DFT results

crystal & space group & case & theory & strain averaged over the two transverse directions [%] \\
\hline
In₅AlP₂As₄ & #99 & +1% [110] uniaxial strain & GGA-PBEsol & -0.196 \\
PbSrPBr & #160 & +1% [11̄00] uniaxial strain & r2SCAN+rVV10 & -0.310 \\
Ru₄FeAl₃ & #123 & -2.25% [001] uniaxial strain & GGA-PBEsol & 0.746 \\
Mo₂Ru₃ & #156 & -0.75% [0001] uniaxial strain & r²SCAN & 0.200 \\
VTi₂Si₃C₆ & #156 & -2% [112̄0] uniaxial strain & r²SCAN & 0.464 \\
Cd₅OTe₄ & #119 & -1.2% [001] uniaxial strain & r²SCAN & 0.425 \\
CaPt₂Au₄ & #139 & -1.2% [110] uniaxial strain & r²SCAN & 0.389 \\
Fe₂Co₂Al₃Si & #123 & +1% [001] uniaxial strain & GGA-PBEsol & -0.365 \\